First-principles data

monoclinic Rb2Tl2GeO4 [P2_1/m, #11]
functional: r2SCAN+rVV10
nearest neighbours (Ge–O): 1.74 Å
nearest neighbours (Tl–O): 2.34 Å
nearest neighbours (Rb–O): 2.67 Å

TiCo10B3 [Fm-3m]
functional: DFT (r2SCAN)
nearest neighbours (Co–B): 2.05 Å
nearest neighbours (Ti–Co): 2.38 Å

CsRbSiTe3 [C2/m]
functional: r2SCAN+rVV10
nearest neighbours (Si–Te): 2.46 Å
nearest neighbours (Rb–Te): 3.59 Å
nearest neighbours (Cs–Te): 3.78 Å

orthorhombic YFe6Ga6 [Immm, #71]
functional: DFT (r2SCAN)
nearest neighbours (Fe–Fe): 2.49 Å
nearest neighbours (Fe–Ga): 2.53 Å
nearest neighbours (Y–Ga): 2.85 Å

tetragonal InVCl2F [P4/mmm, #123]
functional: r2SCAN+U
nearest neighbours (V–F): 2.04 Å
nearest neighbours (V–Cl): 2.54 Å
nearest neighbours (In–Cl): 3.26 Å

Ca2RhCuN [P4/mmm]
functional: DFT (r2SCAN)
nearest neighbours (Rh–N): 1.89 Å
nearest neighbours (Ca–N): 2.48 Å
nearest neighbours (Ca–Cu): 3.11 Å

monoclinic AsI [C2/m, #12]
functional: r2SCAN+rVV10
nearest neighbours (As–As): 2.53 Å
nearest neighbours (As–I): 2.85 Å

ZrPd6In5 [Immm]
functional: DFT (r2SCAN)
nearest neighbours (Pd–In): 2.78 Å
nearest neighbours (Zr–Pd): 2.81 Å

DyMgPd [P-62m]
functional: DFT (r2SCAN)
nearest neighbours (Mg–Pd): 2.71 Å
nearest neighbours (Dy–Pd): 3.01 Å

La3Ni2As2N3 [I4/mmm]
functional: DFT (r2SCAN)
nearest neighbours (As–N): 1.89 Å
nearest neighbours (Ni–As): 2.30 Å
nearest neighbours (La–N): 2.41 Å

tetragonal RbLaSi(CN2)4 [I-4, #82]
functional: DFT (r2SCAN)
nearest neighbours (C–N): 1.18 Å
nearest neighbours (Si–N): 1.71 Å
nearest neighbours (La–N): 2.54 Å
nearest neighbours (Rb–N): 3.38 Å

tetragonal V5Ni4P4 [I4/m, #87]
functional: DFT (r2SCAN)
nearest neighbours (Ni–P): 2.16 Å
nearest neighbours (V–P): 2.40 Å

tetragonal Fe3Rh4Si [I4/mmm, #139]
functional: DFT (r2SCAN)
nearest neighbours (Fe–Rh): 2.52 Å
nearest neighbours (Rh–Si): 2.52 Å

orthorhombic Mg2CuAu5 [Pbam, #55]
functional: DFT (r2SCAN)
nearest neighbours (Cu–Au): 2.69 Å
nearest neighbours (Mg–Au): 2.77 Å

tetragonal SrCa2InN [P4/mmm, #123]
functional: r2SCAN+rVV10
nearest neighbours (Ca–N): 2.45 Å
nearest neighbours (Sr–N): 2.66 Å
nearest neighbours (Sr–In): 3.46 Å

orthorhombic LiFeBr3 [Ama2, #40]
functional: r2SCAN+U+rVV10
nearest neighbours (Fe–Br): 2.48 Å
nearest neighbours (Li–Br): 2.50 Å